Simulation summary

Formula & Symmetry & Functional & Computed energy gap [eV] \\
\hline
PdCrSnO6 & P42nm & r²SCAN & 0.56 \\
WOF4 & I4, #79 & r2SCAN+rVV10 & 5.00 \\